DFT results

Ag2Co8Ni (C2/m) by DFT (r2SCAN) → mean bond length between the Ag site and its 12 nearest neighbours 2.673 Å
AgAl8Pd7 (Cm) by DFT (r2SCAN) → mean bond length between the Ag site and its 12 nearest neighbours 2.848 Å